Within ωB97X-D3(BJ), the gas-phase proton-transfer reaction Hf(OH)₂F₂ + H₂O → Hf(OH)₃F + HF is found to have a Hf-O distance (new bond, first product) of 1.93 angstrom, a Mayer bond index for the Hf-O bond formed in the first product of 1.00, a Hirshfeld atomic charge of hafnium in product 1 of 0.92 e, a length of the newly formed H–F bond in the second product of 0.93 angstrom and a MBO(H–F) for the new bond in the second product of 0.97.

the gas-phase proton-transfer reaction Hf(OH)F₃ + H₂O → Hf(OH)₂F₂ + HF was studied in ωB97X-D3(BJ), where its Hf-O distance (new bond, first product) equals 1.92 angstrom, its Mayer bond index for the Hf-O bond formed in the first product equals 1.02, its Hirshfeld atomic charge of hafnium in product 1 equals 0.96 e, its length of the newly formed H–F bond in the second product equals 0.93 angstrom and its MBO(H–F) for the new bond in the second product equals 0.97.

the gas-phase TS for protolytic formation of Hf(CH₃O)₃(CH₃S) from Hf(CH₃O)₄ and CH₃SH with release of CH₃OH (singlet reaction channel) was studied in ωB97X-D3(BJ), where its length of the breaking Hf–O bond equals 2.12 angstrom, its MBO(Hf–O) for the breaking bond equals 0.58, its length of the breaking H–S bond equals 1.60 angstrom, its MBO(H–S) for the breaking bond equals 0.57, its length of the developing hafnium–sulfur bond equals 2.75 angstrom and its Mayer bond order of the forming Hf-S bond equals 0.47.

the gas-phase reaction Hf(MeCp)2(CH3)2 + Si(OH)2(OSiH3)2 → Hf(OSi(OH)(OSiH3)2)(MeCp)2(CH3) + CH4 (second reactant: a molecular model of a geminal silanol; surface modeled: silica) was studied in ωB97X-D3(BJ), where its Hf-O distance (new bond, first product) equals 1.99 angstrom, its Mayer bond index for the Hf-O bond formed in the first product equals 0.85, its Hirshfeld atomic charge of hafnium in product 1 equals 0.59 e, its length of the newly formed H–C bond in the second product equals 1.10 angstrom and its MBO(H–C) for the new bond in the second product equals 1.00.

the transition state in the aqueous cleavage of the Hf-O bond of Hf(OH)3-OHf(OH)3 (a cluster model of HfO2) by water (1 further explicit water, in pure water, hydrolysis; at this point: Hf-O breaks) was studied in B3LYP-D4/C-PCM, where its d(Hf–O) for the bond to the leaving group equals 3.232 angstrom and its abs(ν_imag) equals 88 cm^-1.

the second transition state of Hf-O bond breaking during aqueous etching of HfO₂ with H₃PO₄ (modeled by the Hf(OH)₃-OHf(OH)₃ cluster) (no further explicit waters, etchant at 1 mol/L, a path on which the metal first binds the new group; at this point: H transfer) was studied in B3LYP-D4/C-PCM, where its d(Hf–O) for the bond to the leaving group equals 1.988 angstrom and its abs(ν_imag) equals 542 cm^-1.